The (110) face of Sn₄Cu (Ccce, orthorhombic) (thickness t = 11.3 Å) was studied in r2SCAN (remark: doubtful), where its density of states within about 0.2 eV of the Fermi level equals 0.428 states/eV per atom.